First-principles data

Q: What does r2SCAN meta-GGA give for vanadium(V) oxide (V2O5) (Pbam) (+1.5% shear strain between [010] and [001])?
A: The nearest-neighbor distance averaged over all atoms is 1.694 Å, the minimum first-shell distance around O is 1.630 Å and the largest O–ligand distance in the first coordination shell is 1.802 Å.

Task: estimate the r2SCAN meta-GGA result for ZrTi2MoN4 (zirconium titanium molybdenum nitride) (R3m) (-1.5% biaxial strain in the (0001) plane, other dimensions held).
Answer: nearest-neighbor distance averaged over all atoms 2.129 Å, minimum first-shell distance around Zr 2.221 Å and largest Zr–ligand distance in the first coordination shell 2.226 Å

Task: estimate the r2SCAN meta-GGA result for InAl2 (P-3m1) (-3% biaxial strain in the (0001) plane, other dimensions held).
Answer: nearest-neighbor distance averaged over all atoms 2.838 Å, minimum first-shell distance around In 2.919 Å and largest In–ligand distance in the first coordination shell 3.103 Å

Q: What does HSE06 hybrid DFT give for magnesium indium oxide (MgIn2O4) (Cmce) (on the lattice of MgLa2O4)?
A: The nearest-neighbor distance averaged over all atoms is 2.111 Å and the mean distance between the indium site and the 8 closest atoms is 2.649 Å.